Simulation summary

At the PBE level, an Ir dopant on a Co site (8-fold site) in Fe$_{3}$Co$_{5}$Pt$_{2}$ (space group P4/mmm, tetragonal) (1 in 20) shows a unit cell dimension a of 2.809 Å, a unit cell dimension c of 15.75 Å, an average distance from the impurity site to the 8 nearest atoms of 2.527 Å and a change in average atomic volume of 1.057 %. According to SevenNet-l3i5 (machine-learned potential), Cs2PbSnIBr5 (space group Pmmm) has a volume per atom of 44 Å^3/atom. At the PBEsol level, the (100) surface of ZnO (space group P42/mnm) (11.1 Å film) shows a calculated E$_{gap}$ of 1.0 eV. Measurements on bulk ZnO (hexagonal, P63mc) find a band gap of 3.3 eV. According to PBE, the (100) Fe$_{3}$PtNi$_{2}$ surface (space group Cmmm, orthorhombic) (7.3 Å film) has a mean density of states in a window of roughly ±0.2 eV centred on E$_{F}$ of 1.088 states/eV per atom, a degree of spin polarisation around E$_{F}$ of -66.77 % and a highest spin magnetic moment among all atomic sites of 3.029 μ_B. At the r²SCAN level, an In dopant on a Cd site (site 1 of 2) in Cd$_{2}$TiSnO$_{6}$ (space group R3, rhombohedral) (1 in 8) shows a calculated largest E$_{g}$ near the Fermi energy of 2.623 eV and a calculated ε(lowest unoccupied) − ε(highest occupied) of 0.000 eV. At the PBEsol level, a free-standing 2D crystal of ordered Sn$_{0.5}$Ge$_{0.5}$O shows a directionally averaged hole effective mass (harmonic mean) of 1.341 mₑ. At the PET-OMat-S (machine-learned potential) level, CdSnMoO$_{6}$ (space group P312, trigonal) shows a wavenumber of the lowest-lying optical phonon at the Brillouin zone centre (negative if imaginary) of 51.42 cm^-1. At the r²SCAN level, a P dopant on a S site in a sheet of InS (12.5% P) shows an out-of-plane distance between the outermost atoms of 5.096 Å, an average distance from the impurity site to the 3 nearest atoms of 2.500 Å and a relative change in area per atom of 2.522 %. At the PBE+D4 level, the (11-20) surface of MgZnSe2 (space group P3m1) (6.1 Å film) (remark: doubtful: it includes the strain energy of another functional's geometry) shows an E$_{surf}$ of 0.5 J m-2. At the PBE level, the neutral La self-interstitial in L12 LaSn$_{3}$ (space group Pm$\bar{3}$m, cubic) (32-atom cell, La-rich) (remark: doubtful: it includes the strain energy of another functional's geometry) shows a formation enthalpy of 1.8 eV. According to PBE, an Au dopant on a Zn site (site 1 of 2) in MgCdZn$_{2}$O$_{4}$ (space group Pm, monoclinic) (1 in 8) has a calculated largest E$_{g}$ near the Fermi energy of 0.438 eV and a calculated ε(lowest unoccupied) − ε(highest occupied) of 0.124 eV. At the r²SCAN level, a neutral Sb vacancy defect in a sheet of BSb (32-atom cell, B-rich) (remark: doubtful: it includes the strain energy of another functional's geometry) shows a formation enthalpy of 2.5 eV.